Simulation summary

1. rhombohedral AlB4P3As2 (space group R3m, No. 160), P = 6 GPa: GFN1-xTB (tight binding) lowest optical phonon frequency at Γ (imaginary shown as negative) 25.12 cm-1
2. HfSn2 (space group Cmcm), -2.25% biaxial strain in the (001) plane, other dimensions held: GGA-PBEsol lowest optical phonon frequency at Γ (imaginary shown as negative) 68.37 cm-1